FeSn8 (P-62m); PBEsol+DMFT; computed VBM–CBM gap: 0.00 eV
Li2HfBr6 (P-31m); HSE06+D3(BJ); computed VBM–CBM gap: 4.30 eV
W2Mo2Se3Te5 (Cm); HSE; computed VBM–CBM gap: 1.24 eV
ordered In0.5Al0.5Sb (P-4m2), 2 GPa; PBE0@PBE; computed VBM–CBM gap: 1.95 eV
Cd3Zn3S4Se2 (C2/m); HSE; computed VBM–CBM gap: 0.88 eV
CdZnTe2 (P-4m2), +2% uniaxial strain along [110]; DFT-LDA; computed VBM–CBM gap: 0.51 eV
Mn7Fe2O6 (C2/m), lattice parameters set to Mn7Ga2O6 values; GGA-PBEsol; computed VBM–CBM gap: 0.00 eV
Ta2WFe (P4/mmm), alternating spin-up and spin-down (110) planes; GGA-PBEsol; computed VBM–CBM gap: 0.00 eV
BaPbHf2O6 (Pmm2); HSE06@PBE; computed VBM–CBM gap: 4.97 eV
LiAgCrO4 (I-4); RS-DDH; computed VBM–CBM gap: 4.00 eV
Rn (Im-3m), 3 GPa; B1WC; computed VBM–CBM gap: 5.59 eV
Si5Ge6C (P3m1); SOGGA11-X (remark: doubtful); computed VBM–CBM gap: 0.88 eV
GeTe2 (P63mc); r2SCAN+rVV10; computed VBM–CBM gap: 0.00 eV; vs expt.: GeTe2 (amorphous): optical gap 0.85 eV (film, as-deposited, 100 nm thick, Tauc plot)
TaAl8 (I4/mmm); GGA-PBEsol; computed VBM–CBM gap: 0.00 eV
C24H12F6 (P-1); HSE06+D3(BJ); computed VBM–CBM gap: 2.39 eV
AlGeTaO6 (P4_2nm), [001] axis strained uniaxially by +3%; HSE; computed VBM–CBM gap: 3.55 eV
CaSnBr4 (C2/m); HSE; computed VBM–CBM gap: 3.29 eV
VW4Ge3 (I4/mcm), +1.5% biaxial strain in the (001) plane, other dimensions held; GGA-PBEsol; computed VBM–CBM gap: 0.00 eV
YTiGe (P4/nmm); optB88-vdW; computed VBM–CBM gap: 0.00 eV
ordered HgS0.2Se0.2Te0.6 (R3m), biaxial ε∥ = +1.6%, (0001) plane; GGA-PBEsol; computed VBM–CBM gap: 0.00 eV
wurtzite GaAs (P6_3mc), shear strain of +1.8% between the [0001] and [1-100] directions; GGA-PBEsol; computed VBM–CBM gap: 0.37 eV; vs expt.: unstrained GaAs (F-43m): band gap 1.42 eV (298 K, direct)
Zn4P6N12O (I-43m); HSE; computed VBM–CBM gap: 4.62 eV
Zr3O (P6322); BEEF-vdW; computed VBM–CBM gap: 0.00 eV
UCuAs2 (P4/nmm), +1.5% biaxial strain in the (001) plane; HSE; computed VBM–CBM gap: 0.00 eV
LuLa3O (Pm-3m); PBEsol+U; computed VBM–CBM gap: 0.00 eV
KRhSe2 (R-3m); HSE; computed VBM–CBM gap: 1.82 eV
Hf3Zr2MnGaSb2 (Amm2), alternating spin-up and spin-down (100) planes; r²SCAN; computed VBM–CBM gap: 0.00 eV
ordered Cd0.4Zn0.6S0.6Se0.4 (R3m); PBE0; computed VBM–CBM gap: 2.97 eV
K2Li2CuPdS4 (Cm); HSE; computed VBM–CBM gap: 0.00 eV
CsBaI3 (Cmcm); HSE; computed VBM–CBM gap: 4.76 eV
LiVPt2 (P4/mmm); HSE; computed VBM–CBM gap: 0.00 eV
VCo5Ga6 (Immm); r²SCAN; computed VBM–CBM gap: 0.00 eV